Task: estimate the DFT (r2SCAN) result for the (110) surface of HfAlC2 (P4/mmm) (6.8 Å film).
Answer: calculated band gap 0.00 eV

Q: What does TASK give for a neutral Se monovacancy in a sheet of ordered HfS₁.₆Se₀.₄ (30-atom simulation cell) (remark: doubtful: the moment doesn't fit the electron count, so bands are partly filled on this k-mesh)?
A: The net spin moment of the cell is 1.333 μB and the largest spin moment on one atom is 0.362 μB.

Q: What does hybrid DFT (HSE06) give for a (010) slab of PbCdSnTe₃ (No. 44) (6.3 Å thin film)?
A: The ionization energy is 4.53 eV.

Task: estimate the DFT (LDA) result for a neutral Ta monovacancy in HfTaAl₄ (No. 216) (vs. pure elements, 24 atoms/cell) (remark: doubtful: it includes the strain energy of another functional's geometry).
Answer: defect formation energy 2.40 eV

Q: What does vdW-DF-cx give for a (001) slab of Zr₂PtGe₂ (No. 12) (17.4 Å thin film) (remark: doubtful: it includes the strain energy of another functional's geometry)?
A: The surface energy is 2.01 J/m2.

Q: What does SOGGA11 give for TaPt2 (I4/mmm)?
A: The density of states within about 0.4 eV of the Fermi level is 0.375 states/eV per atom.

Q: What does r2SCAN+SOC give for Cs₃ClBr₂ (No. 164)?
A: The mean electron mass is 0.40 m_e.

Task: estimate the SevenNet-0+D3(BJ) (machine-learned potential) result for a two-dimensional structure of copper(III) fluoride (No. 12) (layer number N = 1).
Answer: cleavage energy 0.08 J/m2

Q: What does DFT (PBEsol) give for a (100) slab of Al₂BAs₃ (No. 119) (3.8 Å thin film)?
A: The electron affinity is 3.93 eV.

Q: What does optPBE-vdW give for Sc2MnRh5B2 (P4/mbm) (remark: not the ground state)?
A: The density of states within about 0.4 eV of the Fermi level is 0.452 states/eV per atom, the spin polarisation near the Fermi level is 30.43 % and the largest spin moment on one atom is 3.575 μB.

Q: What does DFT (r2SCAN) give for a neutral La vacancy in LaRhC2 (P41) (32-atom cell)?
A: The mean outward shift of the defect site's first shell of neighbours is 0.015 Å and the largest shift of a host atom is 0.223 Å.

Q: What does hybrid DFT (HSE06) give for a substitutional Cl impurity at the O site (site 3 of 3) in Sr₂YSbO₆ (No. 14) (1 out of 24)?
A: The calculated widest gap near the Fermi level is 3.448 eV, the calculated gap between filled and empty levels is 0.839 eV, the net spin moment of the cell is 1 μB and the largest spin moment on one atom is 0.174 μB.

Task: estimate the DFT (PBEsol) result for a (110) slab of MgLaNiAl (No. 36) (4.0 Å thin film).
Answer: density of states within about 0.2 eV of the Fermi level 0.974 states/eV per atom

Q: What does PBEsol+DMFT give for a neutral Ni vacancy (next to 8 Ni and 4 Sb) in CoNi6Sb (P4/mmm) (32-atom cell)?
A: The largest lasting moment of a d shell in the paramagnet is 1.458 μB and the largest instantaneous moment of a d shell is 1.809 μB.

Task: estimate the rVV10 result for a two-dimensional structure of Sn₂Mo₂S₅Se₃ (No. 8) (2 ML) (remark: doubtful).
Answer: ionization energy 5.35 eV

Task: estimate the DFT (PBEsol) result for Sc₄CS₃ (No. 65).
Answer: energy of formation -1.73 eV/atom